DFT-r2SCAN run on Li2Cu2Mg2PH4Br9 in P1 finished: shear modulus G = 6 GPa, modulus of elasticity = 15 GPa
DFT-r2SCAN run on rhombohedral GaRhO3 in No. 148 finished: shear modulus G = 92 GPa, modulus of elasticity = 244 GPa
DFT-r2SCAN run on tetragonal Zr3Ti3Pd16Al7 in No. 123 finished: shear modulus G = 59 GPa, modulus of elasticity = 157 GPa
DFT-r2SCAN run on Ti2Sb2O in I4/mmm finished: shear modulus G = 16 GPa, modulus of elasticity = 42 GPa
r2SCAN+rVV10 run on AuRh2Te4 in P-1 finished: shear modulus G = 32 GPa, modulus of elasticity = 87 GPa
DFT-r2SCAN run on triclinic Zn23Be2S24 in No. 1 finished: shear modulus G = 34 GPa, modulus of elasticity = 89 GPa
r2SCAN+D4 run on orthorhombic BiSbO3 in No. 62 finished: shear modulus G = 17 GPa, modulus of elasticity = 44 GPa
DFT-r2SCAN run on trigonal magnesium arsenide finished: shear modulus G = 26.5 GPa, modulus of elasticity = 69 GPa
r2SCAN+rVV10 run on monoclinic Cd2Al2Te5 in No. 5 finished: shear modulus G = 16 GPa, modulus of elasticity = 41 GPa
r2SCAN+U+rVV10 run on HfTaMoO6 in P42nm finished: shear modulus G = 91 GPa, modulus of elasticity = 241 GPa
r2SCAN+rVV10 run on hexagonal Ta4Mo3Te14 in No. 190 finished: shear modulus G = 15 GPa, modulus of elasticity = 39 GPa
DFT-PBEsol run on monoclinic sodium cuprate(III) in No. 12 finished: shear modulus G = 32 GPa, modulus of elasticity = 84 GPa
DFT-r2SCAN run on orthorhombic Hf2Nb3Si4 in No. 62 finished: shear modulus G = 112 GPa, modulus of elasticity = 280 GPa
r2SCAN+rVV10 run on cubic Cs3NaSe in No. 221 finished: shear modulus G = 4 GPa, modulus of elasticity = 10 GPa
r2SCAN+rVV10 run on triclinic CuPt7Sn8Te8 in No. 1 finished: shear modulus G = 50 GPa, modulus of elasticity = 128 GPa
DFT-PBEsol run on Ti2Fe4AlSiH in Pmmm finished: shear modulus G = 139 GPa, modulus of elasticity = 346 GPa
DFT-r2SCAN run on cubic Fe2Pd in No. 227 finished: shear modulus G = 86 GPa, modulus of elasticity = 222 GPa
DFT-r2SCAN run on tetragonal CoPdPt2 in No. 123 finished: shear modulus G = 76 GPa, modulus of elasticity = 204 GPa
r2SCAN+rVV10 run on trigonal Na2Ta3N4 in No. 164 finished: shear modulus G = 41 GPa, modulus of elasticity = 109 GPa
DFT-r2SCAN run on orthorhombic RhPtGa in No. 62 finished: shear modulus G = 69 GPa, modulus of elasticity = 188 GPa
r2SCAN+U+rVV10 run on Tl2Ti5O11 in C2/m finished: shear modulus G = 58 GPa, modulus of elasticity = 151 GPa
DFT-r2SCAN run on ZrTa2C3 in P-3m1 finished: shear modulus G = 215 GPa, modulus of elasticity = 521 GPa
r2SCAN+U run on orthorhombic Ni4PtO6 in No. 70 finished: shear modulus G = 80 GPa, modulus of elasticity = 209 GPa
DFT-r2SCAN run on γ-SrRh2As2 finished: shear modulus G = 32 GPa, modulus of elasticity = 84 GPa